Simulation summary

Formula & System & Method & Remark & Thermochemical threshold at 0 K [eV] \\
\hline
F⁺ + O + 2e⁻ channel in the electron ionization of gas-phase OF & - & B2GP-PLYP-D3(BJ)//ωB97X-D3(BJ) & not checked against measurements & 19.40 \\
gas-phase ion-pair formation e⁻ + GeF4(NCMe) → GeF3(NCMe)⁺ + F⁻ + e⁻ & NCMe: acetonitrile & ωB97M-V//ωB97X-D3(BJ) & not checked against measurements & 8.65 \\
the gas-phase dissociative ionization e⁻ + AsOCl3 → AsCl3 + O⁺ + 2 e⁻ & - & CCSD(T)//ωB97X-D3(BJ) & not checked against measurements & 16.63 \\
gas-phase electron-impact dissociative ionization e + TiF$_3$(NH$_3$) → TiF$_2$(NH$_3$)⁺ + F + 2e & - & r2SCAN-D4//ωB97X-D3(BJ) & not checked against measurements & 12.52 \\
gas-phase NH$_3$⁺ formation via e⁻ + LaCl$_3$(NH$_3$) → LaCl$_3$ + NH$_3$⁺ + 2e⁻ & - & PBE0-D3(BJ)//ωB97X-D3(BJ) & not checked against measurements & 11.24 \\
appearance of V⁺ from gas-phase VF under electron impact (co-products: F + 2 e⁻) & - & r2SCAN-D4//ωB97X-D3(BJ) & not checked against measurements & 12.60 \\
appearance of W⁺ from gas-phase WCl under electron impact (co-products: Cl + 2 e⁻) & - & B2GP-PLYP-D3(BJ)//ωB97X-D3(BJ) & not checked against measurements; includes a large, rough spin-orbit shift & 11.85 \\
dissociative attachment of a free electron to CCl$_2$Br$_2$ (gas phase, products CClBr$_2$⁻ and Cl) & - & PBE0-D3(BJ)//ωB97X-D3(BJ) & not checked against measurements & 0.73 \\
the gas-phase ion-pair formation e⁻ + Sr(C5Me5) → Sr⁺ + C5Me5⁻ + e⁻ & - & r2SCAN-D4//ωB97X-D3(BJ) & not checked against measurements & 7.03 \\
gas-phase electron-impact dissociative ionization e + AlHBr → AlBr⁺ + H + 2e & - & PBE0-D3(BJ)//ωB97X-D3(BJ) & not checked against measurements & 10.50 \\
the gas-phase dissociative electron attachment e⁻ + AlEtCl2 → AlCl2 + C2H5⁻ & - & PBE0-D3(BJ)//ωB97X-D3(BJ) & not checked against measurements & 3.56 \\
gas-phase electron-impact dissociative ionization Co(NO) + e⁻ → NO⁺ + Co + 2e⁻ & - & B2GP-PLYP-D3(BJ)//ωB97X-D3(BJ) & not checked against measurements; the double hybrid and the other functionals disagree; a ground state's spin is unsure; lacks the spin-orbit correction & 9.83 \\
reaction TaCl$_3$Br$_2$(g) + e⁻ → TaCl$_3$Br⁺(g) + Br⁻(g) + e⁻ & - & r2SCAN-D4//ωB97X-D3(BJ) & not checked against measurements & 6.71 \\
the gas-phase dissociative ionization e⁻ + Ru(CO)3(PH3) → Ru(CO)2(PH3) + CO⁺ + 2 e⁻ & - & ωB97M-V//ωB97X-D3(BJ) & not checked against measurements & 15.89 \\
gas-phase dissociative ionization e⁻ + Se(iPr) → Se⁺ + iPr + 2 e⁻ & - & PBE0-D3(BJ)//ωB97X-D3(BJ) & not checked against measurements & 12.26 \\
gas-phase ion-pair formation e⁻ + SiH2(SiMe3) → SiH2⁻ + SiMe3⁺ + e⁻ & - & ωB97M-V//ωB97X-D3(BJ) & not checked against measurements & 7.52 \\